crystal, symmetry, system, functional, remark, result
β-Si3N4(0001) surface terminated with 6.0 NH2 and 6.0 NH per nm², -, "band of the scissor of NH2 bonded to Hf and Si (mixed with the scissor of NH2 bonded to Hf; 3 modes per cell) at the reacting site before the step N-HfCl(NH2)2* + NH3 → N-Hf(NH2)3* + HCl (earlier: HfCl4 binds at N-H and loses Cl as HCl, then NH3 replaces the grafted group's Cl with NH2, releasing HCl (twice)), cell area 1.5 nm²", r2SCAN+rVV10, such values missed their lab check in r2SCAN+rVV10, intensity-weighted harmonic frequency ΣI_iω_i/ΣI_i 1574 cm⁻¹; harmonic frequency of the deuterated isotopologue (D replacing H) 1167 cm⁻¹
clean p(2×2)-reconstructed Si(100) surface with asymmetric dimers, -, "band of the N-C stretch of CH2 bonded to C and N (mixed with the C-C stretch of CH3 bonded to C; the lower in wavenumber of 2 such; 2 modes per cell) at the reacting site after the step Hf(NEtMe)4 → Hf(NEtMe)3* + NEtMe*, cell area 1.2 nm²", rev-vdW-DF2, the product may have lower forms, intensity-weighted harmonic frequency ΣI_iω_i/ΣI_i 834 cm⁻¹
α-cristobalite SiO2(101) surface with 4.9 single silanol groups per nm², -, "band of the rock of CH3 bonded to Si (mixed with the antisymmetric Si-C stretch of CH3 bonded to Si; motion of the slab's own bonds; the 3rd highest in wavenumber of 3 such; 2 modes per cell) at the reacting site before the step O-SiMe3* + ZrCp(NMe2)3 → O-Zr(C5H5)(NMe2)2* + SiMe3(NMe2) (earlier: SiMe3(NMe2) binds at O-H and loses NMe2 as HNMe2), cell area 1.6 nm²", rev-vdW-DF2, "such values missed their lab check in r2SCAN+rVV10; less sure, as it couples to atoms that were held", intensity-weighted harmonic frequency ΣI_iω_i/ΣI_i 659 cm⁻¹
Ge, -, "In_Ge-F_i, at the measured lattice, charge 0, C1 but nearly Cs symmetry, local vibrational mode: the highest of 2, mainly a stretch of Ge-F", r²SCAN, the cell may be too small, harmonic vibrational frequency 549 cm⁻¹; harmonic frequency calculated in the 64-atom host supercell with one k-point 544 cm⁻¹
Si0.5Ge0.5(100)-(2×1) at 1 ML H coverage (one H on each dimer atom), -, "band of the symmetric N-C stretch of CH3 bonded to N (3 modes per cell) at the reacting site after the step Si-H* + Hf(NMe2)4 → Si-Hf(NMe2)3* + HNMe2, cell area 1.2 nm²", PBEsol, one random arrangement of the alloy; the product may have lower forms, intensity-weighted harmonic frequency ΣI_iω_i/ΣI_i 952 cm⁻¹
wurtzite ZnO, P63mc, "N on O's site next to a vacancy of Zn, charge -2, Cs symmetry, local vibrational mode: the 2nd highest of 3, mainly a stretch of Zn-N", r²SCAN, "its lab check passed, but had no case like this", harmonic vibrational frequency 646 cm⁻¹; harmonic vibrational frequency with the defect's ¹⁴N replaced by ¹⁵N 628 cm⁻¹
cubic Y2O3, -, "Ge_Y-H_i, charge 0, C1 symmetry, local vibrational mode: the 3rd highest of 3, a bend or wag of H across its bond to O", RPBE at r2SCAN's lattice, -, harmonic vibrational frequency 701 cm⁻¹
wurtzite BeO, P63mc, "vacancy of O next to interstitial H, charge -3, C1 symmetry, local vibrational mode: the 3rd highest of 3, a bend or wag of H across its bonds to Be and Be", r²SCAN, -, harmonic vibrational frequency 1201 cm⁻¹; harmonic frequency calculated in the 104-atom host supercell with one k-point 1156 cm⁻¹